Ga5AlP4As2(010) surface (Cm), 17.5 Å slab; HISS+SOC; calculated energy gap 1.90 eV
SrNi4P2(100) surface (Cmmm), 9.7 Å slab; WC (remark: doubtful: it includes the strain energy of another functional's geometry); surface energy γ 1.69 J m⁻²
LiNbO3-type ZnGeO3 (R3c), Si substituting for Ge, 1 in 8; r2SCAN; cell length a 4.995 Å; cell parameter along the c axis 12.97 Å; average distance from the dopant site to its 6 nearest neighbors 1.827 Å; relative change in mean atomic volume -1.423 %
HfIrGa5 (P4/mmm), neutral Hf self-interstitial (Hf_i), periodic cell with 28 atoms; r2SCAN; density of electronic states g(E) within roughly 0.4 eV on either side of the Fermi level 0.335 states/eV per atom